## Sr2VCl6 (P2_1/c, #14)
r2SCAN+U results
mass density: 3.19 g/cm3
decomposition energy (negative if stable): 2 meV/atom

## SmB6O8[B(OH)3](OH)5 (P-1, #2)
r2SCAN+rVV10 results
mass density: 2.85 g/cm3
decomposition energy (negative if stable): -5 meV/atom

## B2 ScMg
r2SCAN results
mass density: 2.47 g/cm3
decomposition energy (negative if stable): -4 meV/atom
E_coh per atom: 2.91 eV per atom
density of states at the Fermi energy: 1.15 per eV per atom

## Pd2Au (Immm, #71)
r2SCAN results
mass density: 14.38 g/cm3
decomposition energy (negative if stable): 13 meV/atom
E_coh per atom: 3.94 eV per atom
density of states at the Fermi energy: 1.10 per eV per atom